Computed values

At the GGA-PBEsol level, Sb substituting for Si (next to 5 Pd and 4 Pt) in Pt2Pd4Si3 (Amm2) (8.33% Sb) shows a density of states within about 0.4 eV of the Fermi level of 0.179 states/eV per atom.